Simulation summary

| compound | system | method | ⟨d(B–N)⟩ over 4 N neighbors of the defect B [Å] |
|---|---|---|---|
| wurtzite GaN | pair made of a Mn-for-Ga substitution and a B-for-Ga substitution, charge state 0, C1 symmetry | PBEsol at r2SCAN's lattice | 1.652 |